Relaxed structures from a DFT study of Cu on In's site at the P core of the Lomer edge dislocation in InP (F-43m)

They can include metastable forms and reference structures, such as a clean host or a free molecule. Learned potentials proposed many of the starting structures, and made any amorphous part.

The defect in the dipole's cell (CuIn279P280), relaxed in r2SCAN:
560
Lattice="20.6708 -20.9767 -2.0937 20.6722 20.9767 2.0832 0 0 16.707" pbc="T T T"
In 20.692 -18.759 -0.005
P 22.853 -17.254 -0.005
P 18.718 -17.209 -0.004
In 21.254 -12.772 -0.006
In 25.393 -12.8 -0.006
In 17.199 -12.657 -0.005
In 13.104 -12.483 -0.022
P 23.342 -11.262 -0.006
P 27.551 -11.344 -0.007
P 19.271 -11.203 -0.005
P 11.018 -11.096 -0.002
P 15.21 -11.126 -0.012
In 8.946 -6.921 -0.001
In 13.097 -6.921 -0.003
In 17.189 -6.836 -0.003
In 21.206 -6.74 -0.005
In 25.366 -6.727 -0.007
In 29.585 -6.643 -0.007
In 33.8 -6.644 -0.008
P 11.022 -5.543 -0.002
P 6.933 -5.431 -0.001
P 15.112 -5.434 -0.003
P 19.125 -5.231 -0.004
P 23.239 -5.224 -0.006
P 27.421 -5.167 -0.01
P 35.971 -5.174 -0.009
P 31.694 -5.056 -0.009
In 9.654 -1.215 -0.002
In 12.394 -1.215 -0.002
In 1.557 -0.76 -0.001
In 5.718 -0.836 -0.001
In 16.332 -0.837 -0.004
In 20.493 -0.759 -0.007
In 24.712 -0.719 -0.013
In 38.685 -0.729 -0.012
In 29.038 -0.575 -0.01
In 34.387 -0.636 -0.01
In 29.918 2.722 2.002
P 20.226 -20.205 2.084
In 23.119 -15.779 2.083
In 18.996 -15.744 2.084
P 25.28 -14.311 2.084
P 21.105 -14.247 2.084
P 17.109 -14.086 2.085
In 19.292 -9.757 2.084
In 23.364 -9.757 2.082
In 27.549 -9.791 2.081
In 11.022 -9.699 2.086
In 15.213 -9.719 2.075
P 8.917 -8.334 2.081
P 13.126 -8.334 2.079
P 17.259 -8.262 2.083
P 25.451 -8.252 2.081
P 21.309 -8.22 2.084
P 29.621 -8.203 2.081
In 11.023 -4.13 2.079
In 7.057 -4.011 2.084
In 14.991 -4.012 2.082
In 18.908 -3.765 2.083
In 23.03 -3.733 2.081
In 36.117 -3.658 2.079
In 27.282 -3.645 2.074
In 31.686 -3.503 2.082
P 9.074 -2.58 2.079
P 12.973 -2.582 2.079
P 5.252 -2.274 2.085
P 16.796 -2.276 2.082
P 20.887 -2.219 2.081
P 25.057 -2.201 2.077
P 38.336 -2.205 2.077
P 29.38 -2.099 2.07
P 34.018 -2.117 2.08
In 8.505 2.024 2.081
In 13.544 2.023 2.08
In 4.205 2.191 2.087
In 17.844 2.19 2.083
In 22.028 2.218 2.084
In 26.127 2.257 2.075
In 37.268 2.251 2.077
In 33.447 2.755 2.061
P 11.024 3.217 2.085
P 6.457 3.619 2.087
P 15.591 3.618 2.085
P 19.865 3.721 2.084
P 23.999 3.769 2.082
P 27.827 4.077 2.066
P 35.561 4.068 2.078
P 31.674 4.47 2.068
In 8.944 8.021 2.085
In 13.105 8.019 2.084
In 17.327 8.173 2.084
In 21.467 8.201 2.081
In 25.522 8.307 2.071
In 29.583 8.523 2.082
P 11.024 9.611 2.086
P 15.168 9.631 2.085
P 19.378 9.712 2.084
P 23.45 9.769 2.079
P 27.482 9.875 2.084
In 25.525 14.146 2.082
In 17.356 14.243 2.085
In 21.513 14.235 2.084
P 19.479 15.752 2.084
P 23.589 15.751 2.083
P 11.023 -5.571 4.145
In 9.655 -1.193 4.136
In 12.393 -1.195 4.136
In 20.699 -18.76 4.171
P 22.86 -17.256 4.172
P 18.725 -17.21 4.173
In 21.258 -12.771 4.173
In 25.395 -12.799 4.171
In 17.202 -12.654 4.174
In 13.123 -12.461 4.174
P 23.344 -11.26 4.172
P 27.552 -11.343 4.17
P 19.275 -11.203 4.174
P 11.019 -11.098 4.174
P 15.224 -11.107 4.174
In 8.94 -6.937 4.168
In 13.107 -6.937 4.167
In 17.185 -6.842 4.174
In 21.204 -6.74 4.171
In 25.363 -6.728 4.169
In 29.583 -6.646 4.17
In 33.804 -6.648 4.169
P 6.939 -5.429 4.174
P 15.108 -5.43 4.172
P 19.119 -5.233 4.172
P 23.237 -5.223 4.17
P 27.419 -5.167 4.165
P 35.973 -5.174 4.168
P 31.695 -5.061 4.169
In 1.561 -0.761 4.175
In 5.716 -0.837 4.168
In 16.332 -0.839 4.165
In 20.488 -0.763 4.169
In 24.703 -0.731 4.168
In 38.692 -0.733 4.166
In 28.989 -0.642 4.167
In 34.403 -0.643 4.167
P 7.93 0.629 4.172
P 14.118 0.627 4.17
P 3.75 0.745 4.176
P 18.297 0.743 4.172
P 22.492 0.769 4.172
P 26.711 0.831 4.17
P 36.681 0.828 4.168
P 30.572 1.392 4.152
P 32.804 1.383 4.165
In 11.024 4.824 4.165
In 6.656 5.11 4.177
In 15.391 5.108 4.175
In 19.6 5.196 4.172
In 23.722 5.23 4.17
In 27.704 5.493 4.157
In 35.679 5.5 4.165
In 31.684 5.809 4.158
P 8.919 6.452 4.174
P 13.127 6.452 4.173
P 17.438 6.664 4.175
P 21.612 6.728 4.173
P 25.606 6.891 4.17
P 29.587 7.135 4.171
P 33.787 7.128 4.167
In 11.023 11.177 4.174
In 15.169 11.184 4.173
In 19.356 11.216 4.172
In 23.426 11.216 4.168
In 27.491 11.274 4.169
P 17.269 12.722 4.173
P 25.446 12.728 4.172
P 13.097 12.773 4.173
P 21.408 12.754 4.171
In 19.694 17.24 4.172
In 23.811 17.216 4.17
P 21.831 18.761 4.171
In 11.023 -4.198 6.236
P 9.104 -2.606 6.206
P 12.943 -2.608 6.206
In 13.524 2.021 6.249
P 20.234 -20.206 6.261
In 23.12 -15.779 6.26
In 18.996 -15.744 6.262
P 25.28 -14.31 6.259
P 21.105 -14.248 6.261
P 17.108 -14.086 6.262
In 19.292 -9.756 6.263
In 23.364 -9.755 6.26
In 27.548 -9.791 6.259
In 11.022 -9.7 6.261
In 15.21 -9.717 6.27
P 8.92 -8.329 6.261
P 13.123 -8.329 6.261
P 17.258 -8.261 6.265
P 21.309 -8.219 6.261
P 25.45 -8.25 6.26
P 29.621 -8.203 6.259
In 7.046 -4.018 6.265
In 15.001 -4.019 6.264
In 18.901 -3.767 6.259
In 23.022 -3.736 6.26
In 27.27 -3.658 6.259
In 36.12 -3.659 6.257
In 31.69 -3.51 6.258
P 5.261 -2.266 6.264
P 16.786 -2.268 6.261
P 20.878 -2.22 6.26
P 25.049 -2.204 6.26
P 38.341 -2.206 6.256
P 29.37 -2.114 6.259
P 34.02 -2.115 6.257
In 8.525 2.022 6.251
In 4.214 2.192 6.26
In 17.834 2.19 6.256
In 22.021 2.215 6.26
In 26.116 2.249 6.26
In 37.275 2.251 6.256
In 29.916 2.751 6.258
In 33.461 2.755 6.258
P 11.023 3.228 6.258
P 6.471 3.611 6.268
P 15.576 3.61 6.266
P 19.858 3.72 6.261
P 23.993 3.766 6.261
P 27.814 4.076 6.259
P 35.57 4.07 6.257
P 31.689 4.472 6.258
In 8.945 8.021 6.263
In 13.102 8.02 6.262
In 17.323 8.176 6.262
In 21.46 8.203 6.261
In 25.513 8.32 6.26
In 29.583 8.52 6.258
P 11.023 9.613 6.263
P 15.165 9.632 6.262
P 19.373 9.714 6.262
P 23.441 9.775 6.26
P 27.484 9.877 6.259
In 25.526 14.148 6.26
In 17.359 14.243 6.262
In 21.516 14.233 6.261
P 19.483 15.752 6.26
P 23.591 15.754 6.26
In 20.696 -18.759 8.35
P 22.858 -17.256 8.348
P 18.72 -17.21 8.349
In 21.254 -12.773 8.35
In 25.393 -12.8 8.348
P 23.341 -11.261 8.348
P 27.551 -11.344 8.348
In 21.204 -6.739 8.35
In 25.363 -6.727 8.35
In 29.583 -6.645 8.347
In 33.804 -6.648 8.346
P 23.236 -5.222 8.35
P 35.973 -5.174 8.346
P 31.695 -5.061 8.347
In 20.479 -0.766 8.35
In 38.696 -0.733 8.345
In 28.987 -0.642 8.35
In 34.404 -0.643 8.348
P 18.283 0.747 8.349
P 22.484 0.768 8.349
P 26.707 0.83 8.35
P 36.685 0.828 8.344
In 35.679 5.5 8.349
P 21.612 6.728 8.349
P 25.606 6.892 8.349
P 29.588 7.135 8.346
P 33.787 7.129 8.348
In 27.493 11.275 8.347
P 25.447 12.728 8.348
In 19.699 17.239 8.349
In 23.817 17.215 8.348
P 21.839 18.762 8.348
In 17.196 -12.655 8.352
In 13.103 -12.483 8.37
P 19.271 -11.204 8.351
P 11.018 -11.095 8.351
P 15.207 -11.122 8.359
In 8.945 -6.935 8.351
In 13.098 -6.934 8.351
In 17.189 -6.836 8.35
P 11.022 -5.552 8.351
P 6.94 -5.429 8.352
P 15.104 -5.431 8.351
P 19.121 -5.227 8.35
P 27.419 -5.167 8.352
In 9.536 -1.369 8.351
In 12.512 -1.37 8.351
In 1.57 -0.763 8.354
In 5.728 -0.834 8.353
In 16.321 -0.836 8.35
In 24.699 -0.731 8.351
P 7.996 0.614 8.352
P 14.051 0.612 8.351
P 3.765 0.749 8.353
P 30.572 1.391 8.363
P 32.804 1.382 8.351
In 11.024 4.824 8.352
In 6.657 5.113 8.353
In 15.391 5.112 8.351
In 19.599 5.196 8.35
In 23.722 5.23 8.351
In 27.704 5.493 8.361
In 31.684 5.808 8.357
P 8.921 6.453 8.352
P 13.126 6.452 8.351
P 17.438 6.665 8.35
In 11.023 11.177 8.352
In 15.17 11.183 8.352
In 19.357 11.216 8.351
In 23.427 11.216 8.352
P 17.269 12.721 8.351
P 13.097 12.772 8.352
P 21.409 12.755 8.351
P 20.221 -20.205 10.437
In 23.112 -15.781 10.438
In 18.983 -15.746 10.439
P 21.096 -14.251 10.437
P 25.275 -14.313 10.435
P 17.096 -14.087 10.44
In 19.292 -9.756 10.438
In 23.363 -9.757 10.437
In 27.548 -9.791 10.436
In 11.019 -9.699 10.441
In 15.213 -9.709 10.438
P 8.919 -8.327 10.442
P 13.121 -8.329 10.441
P 17.261 -8.257 10.438
P 25.45 -8.252 10.437
P 21.309 -8.22 10.437
P 29.621 -8.203 10.436
In 7.045 -4.018 10.439
In 15.001 -4.018 10.438
In 18.903 -3.763 10.44
In 23.026 -3.732 10.439
In 36.119 -3.658 10.434
In 27.28 -3.644 10.443
In 31.686 -3.503 10.434
P 5.26 -2.265 10.442
P 16.787 -2.267 10.44
P 20.881 -2.216 10.441
P 25.053 -2.2 10.442
P 38.34 -2.204 10.435
P 29.378 -2.099 10.447
P 34.019 -2.117 10.434
In 4.213 2.192 10.447
In 17.836 2.191 10.442
In 22.025 2.218 10.438
In 26.126 2.257 10.444
In 37.269 2.251 10.435
P 11.024 3.227 10.445
P 6.47 3.611 10.437
P 15.578 3.609 10.435
P 19.861 3.719 10.438
P 23.996 3.768 10.439
P 35.561 4.067 10.436
P 31.674 4.47 10.448
In 8.944 8.021 10.442
In 13.104 8.02 10.442
In 17.327 8.174 10.44
In 21.467 8.2 10.44
In 25.524 8.309 10.448
In 29.583 8.523 10.434
P 11.024 9.612 10.441
P 15.168 9.63 10.44
P 19.378 9.712 10.439
P 23.45 9.767 10.44
P 27.484 9.879 10.434
In 25.525 14.146 10.436
In 17.359 14.243 10.439
In 21.516 14.235 10.438
P 19.483 15.754 10.438
P 23.593 15.755 10.437
In 11.023 -4.198 10.467
P 9.103 -2.606 10.497
P 12.943 -2.607 10.497
In 8.525 2.022 10.454
In 13.524 2.022 10.452
In 29.918 2.722 10.513
In 33.447 2.755 10.455
P 27.827 4.076 10.451
In 20.666 -18.756 12.526
P 22.836 -17.257 12.525
P 18.681 -17.21 12.525
In 21.254 -12.773 12.525
In 25.393 -12.8 12.523
In 17.198 -12.654 12.526
In 13.118 -12.461 12.528
P 23.341 -11.262 12.524
P 27.551 -11.344 12.524
P 19.272 -11.203 12.526
P 11.017 -11.094 12.529
P 15.22 -11.109 12.527
In 8.938 -6.936 12.536
In 13.104 -6.936 12.535
In 17.187 -6.835 12.526
In 21.204 -6.74 12.526
In 25.364 -6.727 12.525
In 29.585 -6.643 12.523
In 33.801 -6.644 12.523
P 6.937 -5.428 12.53
P 15.106 -5.43 12.529
P 19.122 -5.229 12.527
P 23.237 -5.223 12.525
P 27.42 -5.167 12.527
P 35.972 -5.174 12.522
P 31.694 -5.056 12.524
In 1.558 -0.759 12.534
In 5.715 -0.836 12.538
In 16.334 -0.836 12.536
In 20.492 -0.758 12.532
In 24.711 -0.719 12.533
In 38.685 -0.728 12.525
In 29.038 -0.575 12.527
In 34.388 -0.636 12.524
P 7.929 0.629 12.533
P 14.119 0.627 12.531
P 3.748 0.745 12.531
P 18.301 0.743 12.526
P 22.5 0.77 12.523
P 26.72 0.827 12.52
P 36.672 0.827 12.52
P 32.765 1.361 12.518
In 11.025 4.823 12.539
In 6.654 5.109 12.529
In 15.398 5.107 12.528
In 19.613 5.193 12.531
In 23.744 5.229 12.535
In 35.666 5.497 12.528
P 13.131 6.449 12.529
P 8.919 6.451 12.53
P 17.447 6.661 12.526
P 21.626 6.723 12.528
P 25.636 6.877 12.534
P 29.579 7.143 12.517
P 33.75 7.098 12.543
In 11.023 11.177 12.529
In 15.17 11.184 12.528
In 19.357 11.216 12.527
In 23.425 11.218 12.524
In 27.494 11.273 12.524
P 17.269 12.722 12.527
P 25.448 12.728 12.524
P 13.097 12.773 12.529
P 21.408 12.757 12.525
In 19.698 17.241 12.527
In 23.816 17.215 12.526
P 21.838 18.762 12.527
P 11.021 -5.57 12.558
In 9.655 -1.194 12.567
In 12.393 -1.194 12.568
In 27.729 5.452 12.591
In 31.643 5.765 12.58
P 30.541 1.488 12.675
P 20.22 -20.206 14.615
In 23.111 -15.78 14.612
In 18.983 -15.746 14.612
P 25.272 -14.309 14.612
P 21.095 -14.249 14.613
P 17.096 -14.087 14.613
In 19.292 -9.756 14.614
In 23.364 -9.758 14.613
In 27.549 -9.79 14.612
In 11.019 -9.697 14.617
In 15.216 -9.71 14.618
P 8.916 -8.331 14.624
P 13.124 -8.333 14.623
P 17.263 -8.257 14.614
P 25.451 -8.252 14.612
P 21.31 -8.221 14.613
P 29.622 -8.202 14.612
In 11.022 -4.13 14.624
In 7.057 -4.012 14.621
In 14.99 -4.012 14.619
In 18.908 -3.764 14.616
In 23.031 -3.733 14.614
In 36.113 -3.657 14.611
In 27.288 -3.638 14.612
In 31.673 -3.494 14.611
P 9.073 -2.58 14.624
P 12.973 -2.582 14.624
P 5.251 -2.275 14.62
P 16.796 -2.276 14.618
P 20.888 -2.22 14.615
P 25.057 -2.204 14.613
P 38.335 -2.206 14.61
P 29.375 -2.091 14.612
P 34.014 -2.117 14.611
In 8.502 2.025 14.624
In 13.556 2.024 14.622
In 4.194 2.192 14.621
In 17.874 2.193 14.617
In 22.103 2.226 14.614
In 26.302 2.295 14.613
In 37.21 2.266 14.61
Cu 29.953 2.647 14.611
In 33.352 2.736 14.611
P 11.027 3.217 14.618
P 6.451 3.617 14.618
P 15.609 3.615 14.616
P 19.91 3.716 14.615
P 24.102 3.766 14.614
P 28.152 4 14.612
P 35.474 4.07 14.61
P 31.442 4.336 14.611
In 8.944 8.02 14.618
In 13.105 8.019 14.617
In 17.327 8.173 14.614
In 21.466 8.201 14.614
In 25.516 8.317 14.612
In 29.583 8.518 14.612
P 11.024 9.611 14.617
P 15.168 9.631 14.616
P 19.377 9.712 14.614
P 23.444 9.774 14.612
P 27.484 9.879 14.613
In 25.526 14.146 14.612
In 17.358 14.244 14.615
In 21.515 14.235 14.614
P 19.481 15.753 14.615
P 23.592 15.753 14.614
P 30.541 1.488 16.548
In 27.729 5.452 16.632
In 31.643 5.765 16.643
P 7.935 0.623 16.706
P 14.113 0.621 16.705
P 3.747 0.743 16.708
P 18.302 0.742 16.704
P 22.5 0.77 16.705
P 26.72 0.828 16.706
P 36.671 0.827 16.699
P 32.765 1.362 16.705
In 11.025 4.818 16.704
In 6.65 5.114 16.705
In 15.402 5.113 16.702
In 19.615 5.194 16.699
In 23.744 5.23 16.692
In 35.667 5.497 16.693
P 8.919 6.45 16.705
P 13.131 6.448 16.704
P 17.45 6.665 16.702
P 21.628 6.725 16.7
P 25.636 6.877 16.69
P 29.579 7.143 16.706
P 33.751 7.098 16.678
In 11.023 11.178 16.705
In 15.17 11.184 16.704
In 19.355 11.215 16.703
In 23.425 11.219 16.701
In 27.492 11.272 16.703
P 17.269 12.722 16.703
P 25.447 12.727 16.701
P 13.097 12.773 16.704
P 21.407 12.756 16.702
In 19.693 17.24 16.703
In 23.811 17.215 16.703
P 21.831 18.76 16.703
